## antiferrodistortive strontium titanate, Ta_{Ti} defect, charge +1, atom: Sr with 12 O at 2.65 to 2.89 Å, 3.4 Å from the defect
PBEsol ΔSCF on r²SCAN geometries results
remark: such values missed their lab check, which had only other elements
Sr 3d core-level shift (CLS) referenced to the ideal bulk crystal: 0.05 eV

## rhenium in P63/mmc, freestanding 1.19-nm-thick (10-10)-oriented thin film, thickness 10 atomic layers, two Re-terminated surfaces, each cut 0.80 Å above the underlying layer, T = 300 K, I ∥ [1-210]
DFT-r2SCAN results
remark: not checked against measurements
Sharvin conductance per unit width: 17.0 G₀/nm
area-normalized ballistic conductance: 1.11 ×10¹⁵ S/m²
bulk-normalized ballistic conductance per area: 0.995
relative conductivity σ/σ_bulk (constant-τ approximation, same τ for both): 0.831

## CH3NCH2* on Al-terminated NiAl(100)
r²SCAN+rVV10//rev-vdW-DF2 results
remark: the same calculation in rev-vdW-DF2 missed its lab check
adsorption energy, with more negative values meaning stronger binding: -2.91 eV
E_form (ref. CH4(g), NH3(g), H2(g)): 0.58 eV

## Fe on In's site near the interface of amorphous HfO2 on amorphous In3GaZn2O8, 0.7 Å into the amorphous In3GaZn2O8 from interface 2, at a site bonded to 6 O
HISS results
remark: one site in one model; the glass itself may hold the carrier
Fermi level above the amorphous In3GaZn2O8 VBM at which charge states 0 and -1 have equal formation energy: 2.96 eV